Simulation summary

Sr3Mg2Al4 (C2/m) by SevenNet-0 (machine-learned potential) => lowest ω_opt(Γ) (< 0 if imaginary) 49.87 1/cm
GaAlPSb (Cm, #8) by MACE-MPA-0 (machine-learned potential) => lowest ω_opt(Γ) (< 0 if imaginary) 58.84 1/cm
Pd7Cu5 (C2/m) by MEAM (force field) => lowest ω_opt(Γ) (< 0 if imaginary) 56.72 1/cm
La3Co2Ni4 (C2/m) by PET-OMat-S (machine-learned potential) => lowest ω_opt(Γ) (< 0 if imaginary) 66.82 1/cm
MgSnP (R-3m, #166) by PET-MAD-S 1.6 (machine-learned potential) => lowest ω_opt(Γ) (< 0 if imaginary) 39.10 1/cm
Hf2MnIr (P4/mmm, #123) by PET-OMat-S (machine-learned potential) => lowest ω_opt(Γ) (< 0 if imaginary) 91.76 1/cm
LaYGa2 (P4/mmm) by PET-OMat-S (machine-learned potential) => lowest ω_opt(Γ) (< 0 if imaginary) 77.29 1/cm
ordered Hf0.8Ti0.2Zn (P4/mmm, #123) by GGA-PBEsol => lowest ω_opt(Γ) (< 0 if imaginary) 55.20 1/cm
MgZrNi2 (Amm2, #38) by GGA-PBEsol => lowest ω_opt(Γ) (< 0 if imaginary) 138.9 1/cm
CoPtCu4 (P-3m1) by EAM (force field) => lowest ω_opt(Γ) (< 0 if imaginary) 41.16 1/cm
Zr2MoN3 (C2/m, #12) by MACE-MPA-0 (machine-learned potential) => lowest ω_opt(Γ) (< 0 if imaginary) 76.68 1/cm
Ba3Pd7In2 (C2/m, #12) by PET-MAD-S 1.6 (machine-learned potential) => lowest ω_opt(Γ) (< 0 if imaginary) 42.05 1/cm
YRhZn (P-62m, #189) by MACE-MPA-0 (machine-learned potential) => lowest ω_opt(Γ) (< 0 if imaginary) 77.13 1/cm
Hf8Si (I4/mmm, #139) by GGA-PBEsol => lowest ω_opt(Γ) (< 0 if imaginary) 75.74 1/cm
Ca3Mg4 (P63/m, #176) by GGA-PBEsol => lowest ω_opt(Γ) (< 0 if imaginary) 73.71 1/cm
Mg2TaN3 (C2/c, #15) by GGA-PBEsol => lowest ω_opt(Γ) (< 0 if imaginary) 118.8 1/cm
HfPTe (Immm, #71) by GGA-PBEsol => lowest ω_opt(Γ) (< 0 if imaginary) 88.51 1/cm
Hf3GaN (Cmcm) by GGA-PBEsol => lowest ω_opt(Γ) (< 0 if imaginary) 89.77 1/cm
ScPtAgIn (F-43m, #216) by GGA-PBEsol => lowest ω_opt(Γ) (< 0 if imaginary) 77.80 1/cm
TaRh2Al (I4/mmm, #139) by GGA-PBEsol => lowest ω_opt(Γ) (< 0 if imaginary) 138.0 1/cm
SrIr2In2 (I4/mmm) by SevenNet-l3i5 (machine-learned potential) => lowest ω_opt(Γ) (< 0 if imaginary) 60.66 1/cm
Co2Pd2Ni5 (C2/m, #12) by GGA-PBEsol => lowest ω_opt(Γ) (< 0 if imaginary) 145.9 1/cm
Mg2Cd3STe4 (Cm, #8) by GGA-PBEsol => lowest ω_opt(Γ) (< 0 if imaginary) 33.33 1/cm
Hf3C2O (C2/m, #12) by MACE-MPA-0 (machine-learned potential) => lowest ω_opt(Γ) (< 0 if imaginary) 93.22 1/cm
HfZrNb2Si2 (I4mm, #107) by PET-OMAD-S (machine-learned potential) => lowest ω_opt(Γ) (< 0 if imaginary) 110.1 1/cm
YNiZn3 (P21/m, #11) by GGA-PBEsol => lowest ω_opt(Γ) (< 0 if imaginary) 58.06 1/cm
LaYInGa (F-43m, #216) by MACE-MPA-0 (machine-learned potential) => lowest ω_opt(Γ) (< 0 if imaginary) 98.50 1/cm
Ni3AuZn2 (P4/mmm, #123) by PET-OMat-S (machine-learned potential) => lowest ω_opt(Γ) (< 0 if imaginary) 93.77 1/cm
Mn5FeCo4 (P4/mmm) by MEAM (force field) => lowest ω_opt(Γ) (< 0 if imaginary) 78.85 1/cm
ordered Zr0.5Ti0.5As (R3m, #160) by GGA-PBEsol => lowest ω_opt(Γ) (< 0 if imaginary) 171.0 1/cm
ScCuOS (P4/nmm) by r²SCAN => lowest ω_opt(Γ) (< 0 if imaginary) 31.21 1/cm
Mn3Fe4 (I4mm, #107) by SevenNet-l3i5 (machine-learned potential) => lowest ω_opt(Γ) (< 0 if imaginary) 85.35 1/cm